Calculations on Y₂Pd₄GaAl₃ [P4̄m2, tetragonal] with r²SCAN yield a reflectance trough wavelength of 400 nm and a minimum reflectance of the dip of 29 %.
With r²SCAN, we obtain for CrFe [P4/nmm, tetragonal] a reflectance trough wavelength of 460 nm and a minimum reflectance of the dip of 55 %.
Calculations on Sc₁₀C₃Sb₄ [I4/mmm, tetragonal] with r²SCAN yield a reflectance trough wavelength of 660 nm and a minimum reflectance of the dip of 29 %.
With r²SCAN, we obtain for PrNiP [P6₃/mmc, hexagonal] a reflectance trough wavelength of 460 nm and a minimum reflectance of the dip of 29 %.
Calculations on Sc2RhPtIn4 [Amm2] with r²SCAN yield a reflectance trough wavelength of 580 nm and a minimum reflectance of the dip of 49 %.
With r²SCAN, we obtain for Mo₂Ga₂C [P6₃/mmc, hexagonal] a reflectance trough wavelength of 410 nm and a minimum reflectance of the dip of 50 %.
With r²SCAN, we obtain for SrCa₂Ga₆ [P6/mmm, hexagonal] a reflectance trough wavelength of 470 nm and a minimum reflectance of the dip of 31 %.
Calculations on LaAuZnGe₂ [I4̄m2, tetragonal] with r²SCAN yield a reflectance trough wavelength of 540 nm and a minimum reflectance of the dip of 52 %.